Computed values

Pb2Sn2N3F3 (Pmmm, orthorhombic)
functional: DFT-PBE
lowest ω_opt(Γ) (< 0 if imaginary): -241.7 1/cm

InGa3TeSe3 (P3m1), at 3 GPa
functional: PBE+D3(BJ)
lowest ω_opt(Γ) (< 0 if imaginary): 26.90 1/cm

Ba3In2O5F2 (I4/mmm, tetragonal)
functional: PET-OMAD-S (machine-learned potential)
lowest ω_opt(Γ) (< 0 if imaginary): 38.72 1/cm

RuCoSi4 (R-3m, rhombohedral)
functional: MACE-MPA-0 (machine-learned potential)
lowest ω_opt(Γ) (< 0 if imaginary): 86.15 1/cm

TiW (Cmmm), -1% biaxial strain in the (001) plane
functional: PET-OMat-S (machine-learned potential)
lowest ω_opt(Γ) (< 0 if imaginary): 141.8 1/cm

In2CS (P3m1)
functional: PET-OMAD-S (machine-learned potential)
lowest ω_opt(Γ) (< 0 if imaginary): 66.87 1/cm

ordered Cd0.4Mg0.4Zn0.2Te (R3m, rhombohedral)
functional: SevenNet-0 (machine-learned potential)
lowest ω_opt(Γ) (< 0 if imaginary): 21.35 1/cm

SnSi2C3 (I-4m2, tetragonal)
functional: DFT-PBEsol
lowest ω_opt(Γ) (< 0 if imaginary): 182.2 1/cm
mean electronic dielectric constant ε∞: 7.979

Cu2ZnGeTe4 (I-42m), +3% uniaxial strain along [001]
functional: PET-OMat-S (machine-learned potential)
lowest ω_opt(Γ) (< 0 if imaginary): 51.24 1/cm

delafossite ScCuO2 (R-3m)
functional: DFT-PBEsol
lowest ω_opt(Γ) (< 0 if imaginary): 134.7 1/cm
mean electronic dielectric constant ε∞: 6.066
polarization-averaged long-wavelength refractive index: 2.463
optical birefringence (extraordinary minus ordinary): -0.165

MnFeCo3Pd3 (P4mm)
functional: PET-OMat-S (machine-learned potential)
lowest ω_opt(Γ) (< 0 if imaginary): 109.7 1/cm

La2YLuO6 (P21/c)
functional: MACE-MPA-0 (machine-learned potential)
lowest ω_opt(Γ) (< 0 if imaginary): 65.73 1/cm

HfAlC2 (P4/mmm, tetragonal)
functional: PET-OMat-S (machine-learned potential)
lowest ω_opt(Γ) (< 0 if imaginary): 189.4 1/cm

LiGa (Fd-3m)
functional: WC
lowest ω_opt(Γ) (< 0 if imaginary): 184.3 1/cm

V2Ag4GaSi (R-3m, rhombohedral)
functional: SevenNet-l3i5 (machine-learned potential)
lowest ω_opt(Γ) (< 0 if imaginary): 31.36 1/cm

GdOBr (P4/nmm)
functional: PBE+D3(BJ)
lowest ω_opt(Γ) (< 0 if imaginary): 78.01 1/cm

CrCoAs2 (Pmc2_1, orthorhombic)
functional: MACE-MPA-0 (machine-learned potential)
lowest ω_opt(Γ) (< 0 if imaginary): 115.1 1/cm

zinc-blende GaP (F-43m), -2% uniaxial strain along [110]
functional: DFT-PBEsol
lowest ω_opt(Γ) (< 0 if imaginary): 357.6 1/cm

wurtzite LiF (P63mc)
functional: DFT-PBEsol
lowest ω_opt(Γ) (< 0 if imaginary): 146.4 1/cm

ScGeSe2I (I-4m2, tetragonal)
functional: MACE-MPA-0 (machine-learned potential)
lowest ω_opt(Γ) (< 0 if imaginary): -42.31 1/cm

KScSn2O6 (P4/mmm, tetragonal)
functional: MACE-MPA-0+D3(BJ) (machine-learned potential)
lowest ω_opt(Γ) (< 0 if imaginary): -265.3 1/cm

Ga3AlP2Bi2 (Amm2)
functional: MACE-MPA-0 (machine-learned potential)
remark: doubtful: it relaxed to a cell whose proportions differ from the given one's by over 8%
lowest ω_opt(Γ) (< 0 if imaginary): 40.44 1/cm

Sc3InAl2N6 (P3m1, trigonal)
functional: DFT-PBEsol
lowest ω_opt(Γ) (< 0 if imaginary): 92.50 1/cm
mean electronic dielectric constant ε∞: 9.098

GeSi5 (P3m1, trigonal), 2 GPa
functional: GFN1-xTB (tight binding)
lowest ω_opt(Γ) (< 0 if imaginary): 69.76 1/cm

InTi2S4I (P4/mmm)
functional: DFT-PBE
lowest ω_opt(Γ) (< 0 if imaginary): -93.51 1/cm

MgN2 (I4/mmm, tetragonal)
functional: DFT (LDA)
lowest ω_opt(Γ) (< 0 if imaginary): 167.7 1/cm

AuBiS2 (P3m1, trigonal)
functional: PET-OMAD-S (machine-learned potential)
lowest ω_opt(Γ) (< 0 if imaginary): 15.81 1/cm

carbon (Fd-3m, cubic), uniaxial strain ∥ [001]: -1%
functional: vdW-DF-cx
lowest ω_opt(Γ) (< 0 if imaginary): 1317 1/cm

Ca2PbHfO6 (I4/m, tetragonal)
functional: PET-OMat-S (machine-learned potential)
lowest ω_opt(Γ) (< 0 if imaginary): -180.3 1/cm

NaHgP (P4/nmm, tetragonal)
functional: DFT-PBEsol
lowest ω_opt(Γ) (< 0 if imaginary): -46.44 1/cm

indium phosphide, (001) in-plane biaxial strain of +1%
functional: GFN1-xTB (tight binding)
lowest ω_opt(Γ) (< 0 if imaginary): 327.5 1/cm

W2MoS9 (Cmmm)
functional: PET-OMAD-S (machine-learned potential)
lowest ω_opt(Γ) (< 0 if imaginary): -128.8 1/cm